DFT results

Ni$_{2}$SSe in P$\bar{6}$m2, no. 187, pressurized to 3 GPa
functional: PET-MAD-S 1.6 (machine-learned potential)
lowest zone-center optical phonon frequency (negative if imaginary): 105.0 cm⁻¹